Calculated properties

Ru2CoPtSi8 [R3m]; vdW-DF-C09; formation energy from the elements: -0.4 eV atom⁻¹
Ir$_{4}$In$_{5}$Ga$_{3}$ [P$\bar{4}$3m]; MACE-MPA-0 (machine-learned potential); formation energy from the elements: -0.2 eV atom⁻¹
GaIn$_{5}$N$_{6}$ [P3m1]; PET-OMat-S (machine-learned potential); formation energy from the elements: 0.0 eV atom⁻¹
Cd$_{3}$Zn$_{3}$S$_{5}$Se [P3m1]; MACE-MPA-0 (machine-learned potential); formation energy from the elements: -0.7 eV atom⁻¹
LiCr$_{3}$O$_{6}$ [P2]; PBE+U; formation energy from the elements: -2.1 eV atom⁻¹
CuScSe$_{2}$ [I4$_{1}$/amd]; PET-MAD-S 1.6 (machine-learned potential); formation energy from the elements: -1.2 eV atom⁻¹
germanium monoselenide (GeSe) [P6$_{3}$/mmc]; rev-vdW-DF2; formation energy from the elements: -0.2 eV atom⁻¹; vs measured: GeSe (Pnma): formation enthalpy = -0.26066 eV/atom (298.15 K)
HfSn$_{2}$SiO$_{8}$ [C2/m]; MACE-MPA-0 (machine-learned potential); formation energy from the elements: -2.4 eV atom⁻¹
CsBaClI$_{2}$ [P4/mmm]; DFT-PBE; formation energy from the elements: -1.9 eV atom⁻¹
InSn$_{2}$N [P6$_{3}$/mmc]; MACE-MPA-0 (machine-learned potential); formation energy from the elements: 0.3 eV atom⁻¹
SnPb$_{4}$STe$_{4}$ [R3m]; rev-vdW-DF2; formation energy from the elements: -0.4 eV atom⁻¹
Dy$_{3}$Fe$_{6}$Co$_{5}$B$_{4}$ [P6/mmm]; DFT-PBE; formation energy from the elements: -0.3 eV atom⁻¹